DFT results

- Cu(BF4)F (space group C2/c): r²SCAN+U+rVV10 ΔEf -2.56 eV/atom